According to r2SCAN on HSE06 geometries, Al on B's site next to a vacancy of N in h-BN (P63/mmc) (at the measured lattice, charge 0, spin 1/2, about C2 symmetry, nucleus: N with 3 B at 1.43 to 1.46 Å, 1.43 Å from the atom with the most spin, mean of 2 alike) has an e²Qq/h (¹⁴N) of -0.40 MHz and a net spin within the atom's Voronoi cell of 0.003 electrons.
According to PBEsol ΔSCF on r2SCAN+rVV10 geometries, an In atom (bonded to 3 C, and to 3 Cu of the surface) of intact adsorbed (3-dimethylaminopropyl)dimethylindium on uncovered (111) face of copper (1.14 nm⁻² coverage) (remark: its lab check passed, but had no case like this; partly dissociated, with a bond stretched by over 18%; its calibration, in a metal, may not carry over; at best metastable, as a reacted form is lower) has an In 3d5/2 core-level binding energy relative to E$_F$ (calibrated against one experimental peak) of 443.10 eV.